First-principles data

## tetragonal rutile SnO2, Al_Sn–Nb_Sn, charge +1, spin 1/2, about Cs symmetry, nucleus: Sn with 6 O at 2.01 to 2.22 Å, 2.22 Å from the atom with the most spin
HSE06 results
remark: the isotropic part lacks core polarization
principal ¹¹⁹Sn hyperfine value (smallest in size): 85.7 MHz
principal ¹¹⁹Sn hyperfine value (middle in size): 88.4 MHz
principal ¹¹⁹Sn hyperfine value (largest in size): 101 MHz